{"formula": "GaN4ScY2", "sg": "R-3m, No. 166", "case": "uniaxially strained by -4.5% along [1-100]", "xc": "mBJ", "remark": "doubtful", "effective mass of electrons [mₑ]": 0.47}
{"formula": "O8ScTa2Y", "sg": "P2, No. 3", "xc": "DFT-LDA", "effective mass of electrons [mₑ]": 1.82}
{"formula": "Al2O5Sn", "sg": "Pnma, No. 62", "xc": "GGA-PBEsol", "effective mass of electrons [mₑ]": 0.35}
{"formula": "O6Pb2SnTi", "sg": "Pmm2, No. 25", "xc": "GGA-PBE", "effective mass of electrons [mₑ]": 0.60}
{"formula": "HfO8SiTiZr", "sg": "P2, No. 3", "case": "+2% isotropic strain within the (100) plane", "xc": "r²SCAN", "remark": "doubtful", "effective mass of electrons [mₑ]": 1.25}
{"formula": "AlGaInN3", "sg": "Cmc21, No. 36", "case": "P = 10 GPa", "xc": "GGA-PBE", "effective mass of electrons [mₑ]": 0.20}
{"formula": "K3NaO6W2", "sg": "P-3, No. 147", "xc": "GGA-PBEsol", "remark": "doubtful", "effective mass of electrons [mₑ]": 4.07}
{"formula": "Y2In3BN6", "sg": "Cm", "xc": "DFT-LDA", "effective mass of electrons [mₑ]": 0.23}
{"formula": "O5SnW", "sg": "Pm, No. 6", "case": "(010) plane strained biaxially by +2.25%, remaining dimensions unchanged", "xc": "GGA-PBE", "effective mass of electrons [mₑ]": 0.40}
{"formula": "Al4AsSb3", "sg": "Amm2, No. 38", "xc": "r²SCAN", "effective mass of electrons [mₑ]": 0.15}
{"formula": "CaO4SrTi", "sg": "I4mm, No. 107", "case": "-2% isotropic strain within the (001) plane", "xc": "GGA-PBE", "remark": "doubtful", "effective mass of electrons [mₑ]": 0.58}
{"formula": "AlBN2", "sg": "P3m1, No. 156", "case": "+1% isotropic strain within the (0001) plane", "xc": "GGA-PBEsol", "effective mass of electrons [mₑ]": 0.49}
{"formula": "ClCsCuI", "sg": "P4/mmm, No. 123", "xc": "LDA+U", "effective mass of electrons [mₑ]": 0.29}
{"formula": "CaF4Pb", "sg": "R-3m, No. 166", "xc": "GGA-PBE", "remark": "doubtful", "effective mass of electrons [mₑ]": 0.89}
{"formula": "GeO4Si", "sg": "C2/m, No. 12", "case": "P = 1.5 GPa", "xc": "GGA-PBE", "effective mass of electrons [mₑ]": 0.36}
{"formula": "nickel phosphorus trisulfide", "sg": "C2/m, No. 12", "case": "applied [100]–[010] shear of +4.5%", "xc": "PBE+D3(BJ)", "remark": "doubtful", "effective mass of electrons [mₑ]": 1.34}
{"formula": "Al3GaN8Sc4", "sg": "Pm, No. 6", "xc": "GGA-PBEsol", "remark": "doubtful", "effective mass of electrons [mₑ]": 0.23}
{"formula": "Mg2TiGeO6", "sg": "R3", "xc": "DFT-LDA", "effective mass of electrons [mₑ]": 1.38}
{"formula": "Li2NbO6Ta", "sg": "R3, No. 146", "case": "+3.6% strain along [0001], no Poisson relaxation", "xc": "GGA-PBEsol", "effective mass of electrons [mₑ]": 1.29}
{"formula": "Si2GeO6", "sg": "C2", "case": "+1.6% biaxial strain in the (001) plane", "xc": "GLLB-SC", "effective mass of electrons [mₑ]": 0.59}
{"formula": "In2AlN3", "sg": "Cmc21", "xc": "GLLB-SC", "effective mass of electrons [mₑ]": 0.16}
{"formula": "IGZO", "sg": "R3m, No. 160", "case": "(0001) plane strained biaxially by +1.5%, remaining dimensions unchanged", "xc": "GGA-PBE", "effective mass of electrons [mₑ]": 0.17, "lab value": "unstrained InGaZnO4 (amorphous): electron mass 0.34 m_e"}
{"formula": "Zn4SnSiO8", "sg": "C2/m", "case": "on the lattice of Cd4SnSiO8", "xc": "PW91", "effective mass of electrons [mₑ]": 0.18}
{"formula": "Sc3Y2Al3N8", "sg": "Cm", "xc": "r²SCAN", "effective mass of electrons [mₑ]": 0.49}
{"formula": "TlCu2Br3", "sg": "Cmcm", "case": "on the lattice of CsCu2Br3", "xc": "GGA-PBEsol", "effective mass of electrons [mₑ]": 0.33}
{"formula": "MoO12Te3", "sg": "R-3, No. 148", "xc": "optB88-vdW", "effective mass of electrons [mₑ]": 0.57}
{"formula": "GeHfO8Si2", "sg": "P-1, No. 2", "xc": "mBJ", "effective mass of electrons [mₑ]": 0.49}
{"formula": "GaInO3", "sg": "Cm, No. 8", "xc": "GGA-PBEsol", "effective mass of electrons [mₑ]": 0.19}
{"formula": "Ge2HfO8Sn", "sg": "Cmm2, No. 35", "case": "(010) plane strained biaxially by +2.4%, remaining dimensions unchanged", "xc": "GGA-PBEsol", "effective mass of electrons [mₑ]": 0.24}
{"formula": "In4SSeTe2", "sg": "P3m1, No. 156", "xc": "r2SCAN+D3(BJ)", "remark": "doubtful: the gap is so narrow that the bands may be inverted", "effective mass of electrons [mₑ]": 0.07}
{"formula": "Ba2O9SrTi3", "sg": "Cmmm, No. 65", "case": "uniaxially strained by -0.8% along [100]", "xc": "r²SCAN", "effective mass of electrons [mₑ]": 0.62}
{"formula": "AlCl3", "case": "sheet, +1% biaxial strain in its plane", "xc": "GGA-PBE", "remark": "doubtful", "effective mass of electrons [mₑ]": 0.65}